When one impact of a neutral 15 eV Ar atom on initially bare Si(100), with buckled dimers (p(2×2)), after adding 10.2 Cl per nm² (incident along the normal, aimed at a point 0.1 Å from the highest Si atom, on a line that passes 1.85 Å from Cl 1.0 Å above the top and 0.10 Å from Si at the top, slab at 0 K, depths below the host's highest atom, negative above it) is calculated with r2SCAN molecular dynamics (remark: one trajectory, not a mean), the depth of the projectile (at 1.3 fs) is -4.22 Å, the depth of the projectile (at 8.9 fs) is -3.57 Å, the depth of the projectile (at 16.7 fs) is -2.92 Å, the depth of the projectile (at 24.9 fs) is -2.28 Å, the depth of the projectile (at 35.9 fs) is -1.69 Å and the depth of the projectile (at 38.4 fs) is -1.62 Å.